With HSE06, we obtain for ScTaCo2Bi2 (space group Pmn21) a theoretical Eg^dir of 1.105 eV. Calculations on a Ge_{Sn} center in Cu3Sn (space group P63/mmc) (sublattice concentration 1/6) with LDA yield a D(E) averaged from about 0.4 eV below to about 0.4 eV above EF of 0.272 states/eV per atom. With rev-vdW-DF2, we obtain for HfZrCS (space group P-3m1) a D(E) averaged from about 0.4 eV below to about 0.4 eV above EF of 0.220 states/eV per atom. Calculations on GaAl5P6 (space group R3) with TASK yield a theoretical max. energy gap near EF of 2.768 eV and a theoretical ε(lowest unoccupied) − ε(highest occupied) of 2.768 eV. With HSE12s, we obtain for Ca2RhF8 (space group C2/m) a largest atomic spin magnetic moment of 0.693 μ_B. Calculations on Hf2Ti4PdSb (space group Pm) with r2SCAN yield a theoretical band gap of 0.00 eV. Calculations on a N_{O} center (site 3 of 4) in TiSi3O8 (space group P3) (sublattice concentration 1/24) with MACE-MPA-0 (machine-learned potential) yield a ΔE_sub of 5.05 eV. Calculations on a Li_{i} (q = 0) center in β-iron(II) sulfate (48-atom supercell) with LC-ωPBE yield a theoretical ε(lowest unoccupied) − ε(highest occupied) of 4.444 eV, a total magnetic moment per cell of 31 μ_B and a largest atomic spin magnetic moment of 3.562 μ_B.